## orthorhombic BiCd2CsRbSb (Pmm2), superlattice period 1 + 1
r2SCAN meta-GGA results
mean distance from Cs to its 9 nearest neighbours: 3.916 Å